Computed values

At the r2SCAN meta-GGA level, Ca2FeNbO6 (space group P21/c) shows a shear modulus of 91 GPa and a Young's modulus of 233 GPa.
At the r2SCAN+rVV10 level, NaCdAs (space group Pnma, no. 62) shows a shear modulus of 24 GPa and a Young's modulus of 61 GPa.